| Crystal | Case | Theory | Remark | Result |
|---|---|---|---|---|
| surface step NH₃* + Cl* → NH₂* + HCl* on an Rh(111) slab carrying 4.0 preadsorbed Cl atoms per nm² | 1.01 nm² cell | harmonic transition-state theory on optB88-vdW//rev-vdW-DF2 | the same calculation in rev-vdW-DF2 missed its lab check on clean surfaces' barriers; only an estimate, as no saddle converged | log10 of the forward rate constant in s⁻¹ (200 °C, per site at unit coverages) -3.4; log10 of the forward rate constant in s⁻¹ (300 °C, per site at unit coverages) -0.6; log10 of the forward rate constant in s⁻¹ (400 °C, per site at unit coverages) 1.4 |
| polar orthorhombic (Pca21) HfO2 with Pb on 6.25% of the cation sites and compensating vacancies on 3.12% of the O sites | stress-free, one quasi-random Hf30Pb2O62 cell, uniform polarization reversal with the polar and spacer layers swapping roles | HSE06 on r2SCAN+rVV10 geometries | not checked against measurements | switching barrier 73.6 meV per formula unit |
| surface-bound SiF on the mixed Ru/Si-terminated (110) plane of RuSi with the CsCl crystal structure | 0.97 nm² cell | optB88-vdW//rev-vdW-DF2 | not checked against measurements | mean formation energy per adsorbate (1.0 per nm², against HF(g), SiH4(g) and H2(g)) -1.73 eV; mean formation energy per adsorbate (4.1 per nm², against HF(g), SiH4(g) and H2(g)) -1.71 eV; mean formation energy per adsorbate (8.2 per nm², against HF(g), SiH4(g) and H2(g)) -1.63 eV |
| a-InGaZnO₄ | O atom (bonded to 1 In, 1 Ga and 1 Zn; 3.11 Å from the defect) at interstitial H (charge -1; as H on metal; nearest metals Zn at 1.7 Å, Ga at 1.7 Å, Zn at 2.7 Å, Ga at 3.2 Å and Ga at 3.2 Å) | HSE06 on r2SCAN geometries | such values missed their lab check; a learned potential made the glass; usually not the lowest form at this charge | quadrupole coupling C_Q of ¹⁷O 5.22 MHz |